Simulation summary

## amorphous InGaZnO4 (cooled at 3 K/ps), O atom (bonded to 2 In and 1 Ga; 3.29 Å from the defect) at interstitial H (charge -1; as a hydroxyl; nearest metals Ga at 2.3 Å, Ga at 2.5 Å, In at 2.7 Å, In at 2.9 Å and Ga at 2.9 Å)
r2SCAN results
remark: such values missed their lab check; a learned potential made the glass; it may ionize in a larger cell; metals trap two of the electrons, and in HSE06 such forms are almost never as stable as charge +1; includes a lasting rearrangement of the glass
nuclear quadrupole coupling constant C_Q of ¹⁷O: 4.73 MHz
η<sub>Q</sub>: 0.41